First-principles data

Within PET-OMat-S (machine-learned potential), LaRuOsSi2 (space group I-4m2) is found to have a formation energy per atom of -0.79 eV per atom.

MnFe4Co2Pd (space group I4/mmm) was studied in HSE06, where its net magnetic moment μ equals 2.51 μ_B/atom.

KVSe2 (space group P63/mmc) was studied in PBEsol, where its lowest optical-branch frequency at the BZ center (negative for an imaginary mode) equals 44.98 1/cm.

Within r2SCAN+D3(BJ), C3H6N8O (space group P21/c) (pressure: 2 GPa) is found to have a maximum distance from N to its first-shell neighbors of 1.384 Å and a (V − V0)/V0 of -8.300 %.

Within HSE06, La6YSe8 (space group Fm-3m) is found to have a bulk modulus B of 64 GPa.

Within PBEsol, BaLaS2F (space group P4/nmm) is found to have a cell volume per atom of 25.3 Å^3/atom.

Within r2SCAN, VWAl (space group P3m1) is found to have a cell volume per atom of 14.7 Å^3/atom.

Within HSE06, BaSnF6 (space group Fm-3m) is found to have a length of lattice vector a of 9.120 Å, a density of 3.240 g cm⁻³, a mean distance to the closest neighbouring atom of 2.051 Å, a shortest bond length from Sn to its first coordination sphere of 1.975 Å and a maximum distance from Sn to its first-shell neighbors of 1.975 Å.

Within HSE06, ScSb3Se6 (space group R3m) (R3m-ordered, unlike-pair fraction 17%) is found to have a calculated band-gap energy of 0.74 eV.

In7GaSb8 (space group P-4m2) (+1.6% strain applied along the [110] axis) was studied in PET-MAD-S 1.6+D3(BJ) (machine-learned potential), where its cell volume per atom equals 33.8 Å^3/atom.

Within MACE-MPA-0 (machine-learned potential), γ′-Ni3Al is found to have a formation energy per atom of -0.43 eV per atom. Measurements on it find a formation enthalpy of -36.6 kcal/mol, or -0.397 eV/atom (L1_2).

RbAlI4O12 (space group C2) was studied in MACE-MPA-0 (machine-learned potential) (remark: without LO-TO splitting), where its highest Γ-point phonon frequency equals 785 1/cm.

Within r2SCAN, Ru3Cu (space group Pmm2) is found to have a calculated band-gap energy of 0.00 eV.

LiYbCd (space group P-6m2) was studied in PBEsol, where its formation energy per atom equals -0.21 eV per atom.

Within LDA (VWN), IrMn (space group P4/mmm) (+1.5% biaxial strain in (001), no Poisson relaxation) is found to have a calculated band-gap energy of 0.00 eV.

Within r2SCAN, SiGe5O12 (space group Cm) (pressure: 4.5 GPa) is found to have a length of lattice vector a of 11.75 Å, a unit-cell edge length b of 9.255 Å, a unit cell dimension c of 4.644 Å, a density of 4.169 g cm⁻³, a mean distance to the closest neighbouring atom of 1.689 Å and a shortest bond length from O to its first coordination sphere of 1.595 Å.

Cs2MgCoAg2S4 (space group C222) was studied in r2SCAN, where its formation energy per atom equals -0.97 eV per atom.

Within PBEsol+DMFT, VS2H (space group R3m) (+1% strain applied along the [1-100] axis) is found to have a calculated band-gap energy of 0.99 eV.

Within PBEsol+DMFT, Ta2CrFe (space group Pm-3m) is found to have a maximum long-time d-shell magnetic moment in the paramagnetic phase of 0.421 μ_B, a largest instantaneous d-shell magnetic moment of 1.843 μ_B and a quasiparticle mass enhancement of 1.380.

Within r2SCAN+D3(BJ), C7H6N4Te (space group P-1) (remark: doubtful: the cell isn't fully relaxed) is found to have an orientationally averaged effective hole mass (harmonic average) of 2.735 m_e.

Ag2ZrCl6 (space group R-3) was studied in r2SCAN+D3(BJ), where its c33 equals 35.10 GPa, its c44 equals 7.75 GPa, its Hill-averaged Poisson ratio equals 0.359, its vL (polycrystal) equals 2.893 km/s, its transverse acoustic velocity vT in polycrystalline form equals 1.356 km/s and its θD from elastic constants equals 157.2 K.

Sn2Ge2SSe3 (space group I4/mmm) (pressure: 1 GPa) was studied in MACE-MPA-0 (machine-learned potential), where its cell volume per atom equals 24.2 Å^3/atom.

CaFeAs2O6 (space group R3) was studied in PBEsol (remark: doubtful: the gap is so narrow that the bands may be inverted), where its average electron effective mass equals 0.80 m_e.

Within r2SCAN+D3(BJ), In4PbGe3Te4 (space group Pm) (+2.25% (001) biaxial strain) is found to have an average in-plane normal stress (+ tensile, − compressive) of 1.612 GPa.

Within r2SCAN, Hf2Zr3N4 (space group P-3m1) is found to have a cell volume per atom of 13.2 Å^3/atom.

Co6Ga5Ge (space group Cmmm) (ferromagnetic) was studied in LDA, where its density of states within about 0.4 eV of the Fermi energy equals 0.667 states/eV per atom, its spin polarisation near the Fermi level equals 9.22 % and its largest atomic spin magnetic moment equals 0.264 μ_B.

Bi4STe5 (space group Cm) was studied in MACE-MPA-0+D3(BJ) (machine-learned potential), where its formation energy per atom equals -0.27 eV per atom.

Within vdW-DF2, C2H7N3Se2 (space group P-1) is found to have an average electron effective mass of 1.40 m_e.

La2Ag2AlInGa4 (space group Pmm2) was studied in MACE-MPA-0 (machine-learned potential) (remark: without LO-TO splitting), where its highest Γ-point phonon frequency equals 252 1/cm.

PtSn (space group Pm-3m) was studied in RPA@r2SCAN (remark: doubtful: it includes the strain energy of another functional's geometry), where its structural energy difference relative to the P63/mmc form equals 378.1 meV atom⁻¹.

Y2CoNi3Si4 (space group P-4m2) (+0.5% (100) biaxial strain) was studied in PBEsol+DMFT, where its maximum long-time d-shell magnetic moment in the paramagnetic phase equals 0.333 μ_B, its largest instantaneous d-shell magnetic moment equals 1.421 μ_B and its quasiparticle mass enhancement equals 1.287.

BaCuSeF (space group P4/nmm) was studied in HSE06 (remark: doubtful: the cell may not be fully relaxed), where its cell volume per atom equals 20.4 Å^3/atom.